DFT results

Q: What does LAK ΔSCF on r2SCAN geometries give for an O atom (neighbours Ga at 1.83 Å (which has 4 O), Zn at 1.93 Å (4 O), Zn at 1.98 Å (5 O); 3.64 Å from the defect) at an O vacancy holding one H (charge -1; as H on metal; the missing O was bonded to 1 In, 1 Ga and 1 Zn; nearest metals Ga at 1.4 Å, In at 1.7 Å, Zn at 2.2 Å, Zn at 3.3 Å and In at 3.5 Å) in InGaZnO4 in the amorphous phase (remark: not checked against measurements; a learned potential made the glass; metals trap two of the electrons, and in HSE06 such forms are almost never as stable as charge +1; without the cell's charged background, about 0.2 eV higher per unit of positive charge)?
A: The core-level O 1s binding-energy shift (relative to its element's mean in the defect-free film) is -0.23 eV.